First-principles data

1. amorphous InGaZnO4 of low density (5.24 g/cm³), O atom (bonded to 2 In and 1 Zn; to 2 In, 1 Ga and 1 Zn without the defect; 3.53 Å from the defect) at an O vacancy holding two H (charge +2; as one H on metal and a hydroxyl; the missing O was bonded to 2 In and 2 Zn; nearest metals Zn at 1.9 Å, Zn at 2.0 Å, In at 2.3 Å, In at 2.7 Å and Ga at 3.5 Å): r2SCAN meta-GGA (remark: such values missed their lab check; a learned potential made the glass) ¹⁷O quadrupole coupling constant (C_Q) 4.72 MHz, quadrupolar asymmetry 0.35